At the DFT-PBEsol level, TiZrO4 [C2/m] (+1.5% uniaxial strain along [001]) shows an orientationally averaged effective hole mass (harmonic average) of 2.336 mₑ, a median optical transition energy of 6.633 eV, an elastic strain energy of 1.456 meV/atom and a uniaxial stress (+ tensile, − compressive) of 2.510 GPa.